{"formula": "Fe₅Al₂", "sg": "R3̄m", "xc": "DFT (PBEsol)", "lattice constant a [angstrom]": 4.017, "c lattice constant [angstrom]": 17.37, "mass density [g cm⁻³]": 6.835, "average nearest-neighbor distance ⟨dNN⟩ [angstrom]": 2.407, "closest atom–atom distance [angstrom]": 2.388}
{"formula": "LaInPo₂", "sg": "Amm2", "case": "point defect Cuᵢ (q = 0), supercell of 24 atoms", "xc": "HSE06 hybrid DFT", "theoretical widest gap in the density of states around EF [eV]": 0.430, "theoretical energy separation between the highest filled and lowest empty states [eV]": 0.000}